The nearest metal to an H on metal at an O vacancy holding two H (charge 0) in amorphous InGaZnO4 (cooled at 3 K/ps) was studied in LAK ΔSCF on r2SCAN geometries (remark: not checked against measurements; a learned potential made the glass; some sites include a lasting rearrangement of the glass), where its core-level In 3d binding-energy shift (relative to its element's mean in the defect-free film, highest of 5 sites where that is In) equals 0.48 eV and its scatter (1σ) of the core-level In 3d binding-energy shift (over 5 sites where that is In) equals 0.30 eV.